DFT results

formula; space group; case; theory; remark; result
ordered Sc₀.₂₅In₀.₂₅Al₀.₅N; No. 6; -; LDA; doubtful: it includes the strain energy of another functional's geometry; formation energy -1.37 eV per atom
δ′-Ti₂N; -; -; PBE; -; density of states within about 0.4 eV of the Fermi level 0.474 states/eV per atom
BaZnOS(100) surface; No. 63; 3.9-Å-thick slab; PBEsol; -; electron affinity 2.21 eV
β-GaS; P63/mmc; neutral Li interstitial, 32-atom cell, Ga-rich; r2SCAN+D3(BJ); doubtful: it includes the strain energy of another functional's geometry; formation energy -0.32 eV